Calculated properties

DFT (PBEsol) run on NiCu3 in P4/mmm finished: phonon-limited resistivity at 300 K = 3.0 μΩ cm; vs observed: Cu0.75Ni0.25 (alloy, Fm-3m): resistivity = 30.6 μΩ cm (polycrystal, 293 K, annealed, nominal composition)
DFT (PBEsol) run on Y₂HfC₃ in I4/mmm, tetragonal finished: phonon-limited resistivity at 300 K = 16.3 μΩ cm
r2SCAN meta-GGA run on MoRh in P4/mmm, tetragonal finished: phonon-limited resistivity at 300 K = 6.7 μΩ cm
r2SCAN meta-GGA run on LaAuGa3 in I4mm, on the lattice of LaNiGa3 finished: phonon-limited resistivity at 300 K = 16.3 μΩ cm
DFT (PBEsol) run on SrLaCu₂P₂ in P3̄m1, trigonal finished: phonon-limited resistivity at 300 K = 47.8 μΩ cm
DFT (PBEsol) run on Pt₃B₂ in R3̄c, rhombohedral finished: phonon-limited resistivity at 300 K = 9.8 μΩ cm
DFT (PBEsol) run on ZrTi₅N₆ in P4/mmm, tetragonal finished: phonon-limited resistivity at 300 K = 20.4 μΩ cm
DFT (PBEsol) run on Ti₂Se in P4/nmm, tetragonal (remark: doubtful) finished: phonon-limited resistivity at 300 K = 68.3 μΩ cm